Computed values

When beta-Zn3(PO4)2 is calculated with r²SCAN, the energy separation ΔE to the next valence band is 0.00 eV.

We ran r2SCAN+rVV10 on monoclinic Cs2TiSe3 (space group C2/m) and found that its energy separation ΔE to the next valence band is 0.01 eV.

We ran r²SCAN on rhombohedral CaLa2SnO6 (space group R-3) and found that its energy separation ΔE to the next valence band is 0.29 eV.

When rhombohedral ScRhF6 (space group R-3) is calculated with r²SCAN, the energy separation ΔE to the next valence band is 0.00 eV.

We ran r2SCAN+rVV10 on monoclinic Be(NH3)2F2 (space group P2_1/c) and found that its energy separation ΔE to the next valence band is 0.00 eV.

We ran r2SCAN+rVV10 on monoclinic BaTcO4I (space group C2/m) and found that its energy separation ΔE to the next valence band is 0.61 eV.

When triclinic Li6Ti2O7 (space group P-1) is calculated with r²SCAN, the energy separation ΔE to the next valence band is 0.01 eV.

We ran r²SCAN on trigonal Ba3Sc2MoO9 (space group P-3m1) and found that its energy separation ΔE to the next valence band is 0.01 eV.

When triclinic NaGaSn2F8 (space group P-1) is calculated with r²SCAN, the energy separation ΔE to the next valence band is 1.22 eV.

When orthorhombic KBiCd2F8 (space group Pmmm) is calculated with r²SCAN, the energy separation ΔE to the next valence band is 0.41 eV.

When Ba3PoO6 (space group P21/c) is calculated with r²SCAN, the energy separation ΔE to the next valence band is 0.00 eV.

We ran r²SCAN on orthorhombic LaN (space group Pmmn) and found that its energy separation ΔE to the next valence band is 0.00 eV.

When trigonal Cs2LiGaCl6 (space group P-3m1) is calculated with r2SCAN+rVV10, the energy separation ΔE to the next valence band is 0.06 eV.

We ran r2SCAN+rVV10 on RhSeF (space group P3m1) and found that its energy separation ΔE to the next valence band is 1.55 eV.

When rhombohedral SrZnAsCl (space group R-3m) is calculated with r2SCAN+rVV10, the energy separation ΔE to the next valence band is 0.00 eV.

When monoclinic Li5NbO5 (space group C2/c) is calculated with r²SCAN, the energy separation ΔE to the next valence band is 0.00 eV.

When triclinic C8H16N4S2 (space group P-1) is calculated with r2SCAN+rVV10, the energy separation ΔE to the next valence band is 0.00 eV.

We ran r2SCAN+rVV10 on orthorhombic Cs2WSe4 (space group Pnma) and found that its energy separation ΔE to the next valence band is 0.00 eV.

When monoclinic Ba2GaSbO (space group P2_1/m) is calculated with r2SCAN+rVV10, the energy separation ΔE to the next valence band is 0.82 eV.

When monoclinic C4H7N3O2S (space group P2/c) is calculated with r2SCAN+rVV10, the energy separation ΔE to the next valence band is 0.00 eV.

When Rb2HgBe2Br6 (space group P-1) is calculated with r2SCAN+rVV10, the energy separation ΔE to the next valence band is 0.66 eV.

When monoclinic NaCr2RhO8 (space group C2/m) is calculated with r²SCAN, the energy separation ΔE to the next valence band is 0.36 eV.

When triclinic Sm2B4O9 (space group P-1) is calculated with r²SCAN, the energy separation ΔE to the next valence band is 0.07 eV.

When RbIF6 (space group R-3) is calculated with r²SCAN, the energy separation ΔE to the next valence band is 2.35 eV.

We ran r²SCAN on Th(SeO3)2 (space group P21/c) and found that its energy separation ΔE to the next valence band is 0.00 eV.

We ran r2SCAN+rVV10 on C4HN7O3 (space group P21/c) and found that its energy separation ΔE to the next valence band is 0.00 eV.

We ran r2SCAN+rVV10 on tetragonal CaAs4 (space group P4_12_12) and found that its energy separation ΔE to the next valence band is 0.00 eV.

When monoclinic Sr3Ca2Si2N6 (space group C2/c) is calculated with r²SCAN, the energy separation ΔE to the next valence band is 0.08 eV.

We ran r²SCAN on cubic BP and found that its energy separation ΔE to the next valence band is 0.00 eV.

We ran r²SCAN on trigonal SrZnO2 (space group P3_121) and found that its energy separation ΔE to the next valence band is 0.00 eV.

We ran r²SCAN on monoclinic NaNdP4O12 (space group P2_1/c) and found that its energy separation ΔE to the next valence band is 0.00 eV.

When monoclinic Rb3HoTm2O6 (space group C2/m) is calculated with r²SCAN, the energy separation ΔE to the next valence band is 0.00 eV.